First-principles data

Au (No. 166), (0001) surface, 7.1 Å thick film
functional: EAM (force field)
surface formation energy: 0.8 J/m2
experiment: Au (Fm-3m): mean surface energy 1.35 J/m²

Ru2B3 (P63/mmc), In substituting for Ru, 1 in 16
functional: r2SCAN meta-GGA
unit-cell edge length a: 2.926 Å
c-axis lattice parameter: 12.88 Å
⟨d⟩ from the doped site to its 7 NNs: 2.369 Å
volume change per atom: 2.092 %

SnSi10C (Pm), neutral Si-on-Sn antisite, 72-atom cell, from the pure elements
functional: GGA-PBEsol
defect formation energy: -0.5 eV

Ti4W (No. 11), (0 0 1) surface, 20.7 Å thick film
functional: HSE12s
work function: 3.4 eV

Ti2Si (No. 140), (1 0 0) surface, 12.2 Å thick film
functional: HSE12s
calculated energy band gap: 0.0 eV

Pb5S2I6 (C2/m), sheet, 2 layers
functional: r²SCAN+rVV10
energy of cleavage: 0.4 J/m2

Ge8S3Se3Te2 (No. 8)
functional: HISS
calculated energy band gap: 1.5 eV

U2AsN2 (No. 164), (11-20) surface, 3.8 Å thick film
functional: optB86b-vdW+SOC
remark: doubtful: the cells may be in different spin or electronic states, so their differences needn't come from the stated change
total magnetic moment per atom: 0.5 μ_B/atom

Ti2IrGe2 (No. 128)
functional: GGA-PBEsol
cell volume per atom: 15 A^3/atom

Pt5Ag6, (100) slab, approximately 9 Å thick, {211} in cubic notation, with nickel replacing the outermost platinum
functional: vdW-DF-cx
total magnetic moment per atom: 0.1 μ_B/atom

Ti2Ag (No. 139), (1 0 1) surface, 14.1 Å thick film
functional: HSE06 hybrid DFT
remark: doubtful: it includes the strain energy of another functional's geometry
surface formation energy: 2.1 J/m2

Ca3Ir2Ga (No. 167)
functional: HSE06 hybrid DFT
electronic DOS in a window of about ±0.4 eV centered on the Fermi energy: 0.416 states/eV per atom